Calculations on Ru2MoTi [P4/mmm, No. 123] with DFT (PBE) yield an electronic density of states near the Fermi level (within about 0.2 eV) of 0.732 states/eV per atom and an average Fermi velocity of 4.532 10⁵ m/s.
Calculations on PbBi5 [P-62m] (at 3 GPa) with DFT (PBEsol) (remark: doubtful) yield an electronic density of states near the Fermi level (within about 0.2 eV) of 0.535 states/eV per atom.
With revTPSS, we obtain for CSi3 [R3m] an electronic density of states near the Fermi level (within about 0.2 eV) of 0.229 states/eV per atom and an average Fermi velocity of 8.385 10⁵ m/s.
With DFT (PBE), we obtain for Al3Pd3Sc2 [P-4m2, No. 115] (+2.25% equibiaxial strain in (001), other strain components zero) an electronic density of states near the Fermi level (within about 0.2 eV) of 0.772 states/eV per atom.
Calculations on WCrSi4 [Cmmm] (+1.6% biaxial strain in the (001) plane, other dimensions held) with r2SCAN meta-GGA yield an electronic density of states near the Fermi level (within about 0.2 eV) of 0.078 states/eV per atom.
Calculations on Cr2SbTe [P-6m2] (-2.4% biaxial strain in the (0001) plane) with r²SCAN+rVV10 yield an electronic density of states near the Fermi level (within about 0.2 eV) of 0.298 states/eV per atom, an average Fermi velocity of 4.309 10⁵ m/s, a degree of spin polarisation around E_F of 88.55 %, a maximum site-projected spin moment of 3.629 Bohr magnetons, an E_strained − E_unstrained of 10.32 meV/atom and an average in-plane stress (tensile positive) of -3.075 GPa.
Calculations on Pt2GeSi [Pmma, No. 51] with r2SCAN meta-GGA yield an electronic density of states near the Fermi level (within about 0.2 eV) of 0.169 states/eV per atom.
With DFT (PBE), we obtain for BiMgLi2 [P4/mmm, No. 123] an electronic density of states near the Fermi level (within about 0.2 eV) of 0.253 states/eV per atom, an average Fermi velocity of 8.260 10⁵ m/s, a Voigt–Reuss–Hill shear modulus of 24.26 GPa, a VRH Young's modulus of 57.66 GPa, a C11 of 72.86 GPa and a C12 of 15.38 GPa.
Calculations on L12 PdCu3 [Pm-3m] (-1.5% biaxial strain in the (001) plane) with DFT (PBE) yield an electronic density of states near the Fermi level (within about 0.2 eV) of 0.356 states/eV per atom and an average Fermi velocity of 7.173 10⁵ m/s.
Calculations on Cd2SeTe [R-3m, No. 166] with DFT-LDA yield an electronic density of states near the Fermi level (within about 0.2 eV) of 0.342 states/eV per atom and an average Fermi velocity of 4.936 10⁵ m/s.
Calculations on Pt2SrAs2 [P4/nmm, No. 129] with DFT (PBEsol) (remark: doubtful: the k-mesh, or the interpolation on it, may be too coarse) yield an electronic density of states near the Fermi level (within about 0.2 eV) of 0.625 states/eV per atom.
With DFT (PBE), we obtain for NiLa2SiO6 [P4/mmm, No. 123] (remark: not the ground state) an electronic density of states near the Fermi level (within about 0.2 eV) of 0.165 states/eV per atom, a degree of spin polarisation around E_F of -60.13 % and a maximum site-projected spin moment of 0.395 Bohr magnetons.
Calculations on Sn2Os2Ho [I4/mmm, No. 139] (at p = 1 GPa) with r2SCAN meta-GGA yield an electronic density of states near the Fermi level (within about 0.2 eV) of 1.166 states/eV per atom, a degree of spin polarisation around E_F of -42.55 % and a maximum site-projected spin moment of 3.759 Bohr magnetons.
Calculations on NbWCN [P3m1] (+0.75% biaxial strain in the (0001) plane) with DFT (PBEsol) yield an electronic density of states near the Fermi level (within about 0.2 eV) of 0.150 states/eV per atom, an average Fermi velocity of 3.371 10⁵ m/s, an E_strained − E_unstrained of 3.145 meV/atom and an average in-plane stress (tensile positive) of 6.011 GPa.
Calculations on Ru2NbTa [P4/mmm, No. 123] (+1.6% equibiaxial strain in (001), other strain components zero) with DFT (PBE) yield an electronic density of states near the Fermi level (within about 0.2 eV) of 0.908 states/eV per atom and an average Fermi velocity of 3.696 10⁵ m/s.
Calculations on Al6NbTi [C2/m, No. 12] (+1% isotropic strain within the (100) plane) with WC yield an electronic density of states near the Fermi level (within about 0.2 eV) of 0.336 states/eV per atom.